Computed values

A neutral phosphorus-on-arsenic antisite defect (P_As) (site 3 of 5) in Al5As5In2P2 in Cm (42-atom supercell, referenced to the pure elements) was studied in GGA-PBEsol, where its defect formation energy equals -0.19 eV.